Computed values

r2SCAN+rVV10 predicts that YScBr₆ (yttrium scandium bromide) (#5) has an electron effective mass of 2.40 electron masses.
r2SCAN meta-GGA predicts that ClGdMoO₄ (#12) has an electron effective mass of 1.60 electron masses.
r2SCAN+U+rVV10 gives TlCu₂MoCl₈ (thallium copper molybdenum chloride) (#2) an electron effective mass of 13.00 electron masses.
r2SCAN meta-GGA predicts that TlBaScF6 (P312) has an electron effective mass of 1.10 electron masses.
r2SCAN+rVV10 predicts that CuGaSeTe (#9) has an electron effective mass of 0.09 electron masses.
r2SCAN+rVV10 gives BrFr₂HO (#11) an electron effective mass of 0.32 electron masses.
r2SCAN+U predicts that BiCoO₆RuSr (#7) has an electron effective mass of 4.00 electron masses.
r2SCAN+rVV10 predicts that CsLiPaS3 (Cmcm) has an electron effective mass of 8.50 electron masses.
r2SCAN meta-GGA predicts that Hg-1223 (Hg-1223) has an electron effective mass of 0.88 electron masses.
r2SCAN+rVV10 predicts that C₁₀H₉BrO₂ (#2) has an electron effective mass of 2.70 electron masses.
r2SCAN meta-GGA predicts that CdRhF₆ (cadmium rhodium fluoride) (#148) has an electron effective mass of 14.00 electron masses.
r2SCAN meta-GGA gives Pb₂MgNpO₈ (lead magnesium neptunium oxide) (#65) an electron effective mass of 1.90 electron masses.
r2SCAN+U+rVV10 gives Rb₂AgVBr₆ (rubidium silver vanadium bromide) (#12) an electron effective mass of 7.80 electron masses.
r2SCAN meta-GGA gives Ba3ZnTiWO9 (P63mc) an electron effective mass of 1.70 electron masses.
r2SCAN+rVV10 predicts that SrMg₂As₂ (strontium magnesium arsenide) (#164) has an electron effective mass of 0.39 electron masses.
r2SCAN meta-GGA gives Cl₂F₄K₂Se (#139) an electron effective mass of 0.98 electron masses.